First-principles data

Within r2SCAN+rVV10, AgLaSb2 [P4/nmm] is found to have a position of the reflectivity dip of 570 nm and a R at the reflectance dip of 43 %. AuSn2SrZn [I-4m2] was studied in r2SCAN meta-GGA, where its position of the reflectivity dip equals 390 nm and its R at the reflectance dip equals 55 %. CaRh2Ta [P4/mmm] was studied in r2SCAN meta-GGA, where its position of the reflectivity dip equals 610 nm and its R at the reflectance dip equals 42 %. Co2Ni [I4_1/amd] was studied in r2SCAN meta-GGA, where its position of the reflectivity dip equals 520 nm and its R at the reflectance dip equals 59 %.